First-principles data

S/Nb(110) with 6.5 S atoms nm⁻² adsorbed on the originally clean surface, removal of one surface atom as Nb(g), 0.92 nm² cell
functional: rev-vdW-DF2//r2SCAN+rVV10
remark: not checked against measurements; an upper bound
minimum removal energy over the sites sampled, any ligands coming from the surface: 7.96 eV

bare 2×2-reconstructed Si(111) containing adatoms and rest atoms, following fluorine adsorption to 10.4 × 10¹⁴ cm⁻², removal of one surface atom as SiF2(g), 1.53 nm² cell
functional: rev-vdW-DF2//r2SCAN+rVV10
remark: not checked against measurements; a rebuilt layer, which a real surface needn't reach; an upper bound
minimum removal energy over the sites sampled, any ligands coming from the surface: 1.91 eV

diamond(111), with one H on each top C atom, after adsorbing 13.7 H per nm², removal of one surface atom as CH2(g), 0.88 nm² cell
functional: RPBE//r2SCAN+rVV10
remark: not checked against measurements; a rebuilt layer, which a real surface needn't reach; an upper bound
minimum removal energy over the sites sampled, any ligands coming from the surface: 6.23 eV

restructured, hydroxylated tetragonal-phase SrTiO<sub>3</sub>(001) slab, SrO-terminated, with OH bridging pairs of Sr and lattice OH, with 3.3 HF per square nanometre adsorbed, removal of one surface atom as H2O(g), 1.21 nm² cell
functional: r2SCAN+rVV10
remark: not checked against measurements; an upper bound
minimum removal energy over the sites sampled, any ligands coming from the surface: 1.15 eV

initially bare Cu2O(111), after adsorbing 2.4 HBr per nm², removal of one surface atom as H2O(g), 1.24 nm² cell
functional: rev-vdW-DF2//r2SCAN+rVV10
remark: not checked against measurements; a rebuilt layer, which a real surface needn't reach; an upper bound
minimum removal energy over the sites sampled, any ligands coming from the surface: 1.06 eV

S-covered 4H-SiC(11-20) (bare starting surface, 14.9 S nm⁻²), removal of one surface atom as CS2(g), 1.07 nm² cell
functional: HSE06//r2SCAN+rVV10
remark: not checked against measurements; a rebuilt layer, which a real surface needn't reach; an upper bound
minimum removal energy over the sites sampled, any ligands coming from the surface: 3.14 eV

GaN(0001) with every outermost Ga singly capped (NH<sub>2</sub>:NH<sub>3</sub> = 3:1), after adsorptive uptake of 7.6 HF nm⁻², removal of one surface atom as NH3(g), 1.05 nm² cell
functional: r2SCAN+rVV10
remark: not checked against measurements; an upper bound; the polar slab has an unscreened field
minimum removal energy over the sites sampled, any ligands coming from the surface: 0.46 eV

O/H-Ge(110) (one H atop every surface Ge, 1.5 O per nm²), removal of one surface atom as GeO(g), 1.36 nm² cell
functional: r2SCAN+rVV10
remark: not checked against measurements; an upper bound
minimum removal energy over the sites sampled, any ligands coming from the surface: 3.73 eV

I/W(110) with 10.6 I atoms nm⁻² adsorbed on the originally clean surface, removal of one surface atom as WI5(g), 0.85 nm² cell
functional: rev-vdW-DF2//r2SCAN+rVV10
remark: not checked against measurements; a rebuilt layer, which a real surface needn't reach; an upper bound
minimum removal energy over the sites sampled, any ligands coming from the surface: 2.74 eV

O-covered TiN(100) at a coverage of 16.8 O atoms/nm², starting from the clean surface, removal of one surface atom as Ti(g), 0.71 nm² cell
functional: rev-vdW-DF2//r2SCAN+rVV10
remark: not checked against measurements; a rebuilt layer, which a real surface needn't reach; an upper bound; the slab may be too thin
minimum removal energy over the sites sampled, any ligands coming from the surface: 12.88 eV

monolayer MoS2, after replacing 2.9 S per nm² by 2 O each, removal of one surface atom as SO2(g), 1.40 nm² cell
functional: r2SCAN+rVV10
remark: not checked against measurements; a rebuilt layer, which a real surface needn't reach; an upper bound; this coverage is unstable against its neighbours, or a lower structure was missed
minimum removal energy over the sites sampled, any ligands coming from the surface: 0.17 eV

Cl-covered In<sub>0.5</sub>Ga<sub>0.5</sub>As(110) at a coverage of 2.7 Cl atoms/nm², starting from the clean surface, removal of one surface atom as InCl(g), 1.46 nm² cell
functional: rev-vdW-DF2//r2SCAN+rVV10
remark: not checked against measurements; a rebuilt layer, which a real surface needn't reach; an upper bound; the alloy is an ordered stand-in
minimum removal energy over the sites sampled, any ligands coming from the surface: 1.89 eV